C-for-Si substitution at the (114)[1-10] symmetric tilt grain boundary in WSi$_2$ with the C11b structure, Γ = 1/0.82 atoms/nm² | r2SCAN (remark: not checked against measurements) | segregation energy from a substitutional site in bulk WSi2 (negative if bound) (most stable site): -2.53 eV